DFT results

r²SCAN+DMFT on the frontier bands at 600 K, paramagnetic gives MgV2O5 (space group Cmcm) (bands: r2scan, kelvin: 600) a calculated electronic gap of the paramagnetic phase from dynamical mean-field theory applied to the frontier bands of 3.4 eV and a screened local moment along a single axis in paramagnetic frontier-band DMFT of 1 Bohr magnetons.